DFT results

According to rev-vdW-DF2, adsorbed CH<sub>3</sub>CH<sub>2</sub>OH on Mo(110) with preadsorbed (CH<sub>3</sub>)<sub>3</sub>CN at 2.9 per nm² (1.75 nm² cell) (remark: this method missed its lab check on clean surfaces; the clean surface's cell may differ in width) has a shift in adsorption energy vs. the clean surface (positive if weaker) of 0.30 eV.